Computed values

We ran r2SCAN meta-GGA on CoMnYP2 in I-4m2 and found that its mean Bader basin volume (Y) is 13.9 Å³, its mean Bader basin volume (Mn) is 10.8 Å³, its mean Bader basin volume (Co) is 11.4 Å³ and its mean Bader basin volume (P) is 16.7 Å³.
When BaYCoMnO5 in Cm is calculated with r2SCAN+U, the mean Bader basin volume (Ba) is 21.8 Å³, the mean Bader basin volume (Y) is 12.0 Å³, the mean Bader basin volume (Co) is 9.4 Å³, the mean Bader basin volume (Mn) is 9.2 Å³ and the mean Bader basin volume (O) is 12.6 Å³.
We ran r2SCAN meta-GGA on Sc8Te in I4/mmm and found that its mean Bader basin volume (Sc) is 20.8 Å³ and its mean Bader basin volume (Te) is 39.1 Å³.
When K2Zr(C2O4)3·2H2O in C2/c is calculated with r2SCAN+rVV10, the mean Bader basin volume (K) is 19.8 Å³, the mean Bader basin volume (Zr) is 9.9 Å³, the mean Bader basin volume (H) is 2.0 Å³, the mean Bader basin volume (C) is 5.2 Å³ and the mean Bader basin volume (O) is 17.0 Å³.